Simulation summary

At the rev-vdW-DF2 level, an ordered monolayer of the alkyne C8H6 (R-C≡CH → RCC* + ½ H2, R = phenyl) on (111) face of bare copper (areal density 5.21 nm⁻², 2-molecule supercell) (remark: not checked against measurements) shows a reaction energy per molecule (from the uncoated surface and the gas, negative if favourable) of -0.96 eV, a reaction energy per area (from the uncoated surface and the gas, negative if favourable) of -5.0 eV/nm² and a work function of the uncoated surface of 5.08 eV. According to BEEF-vdW on rev-vdW-DF2 geometries, an ordered monolayer of the amine C4H11N (R-NH2 → RNH2*, R = butyl) on clean monoclinic HfO<sub>2</sub>(001) (areal density 2.53 nm⁻², 2-molecule supercell) (remark: not checked against measurements; includes a rearrangement of the surface) has a reaction energy per molecule (from the uncoated surface and the gas, negative if favourable) of -1.59 eV.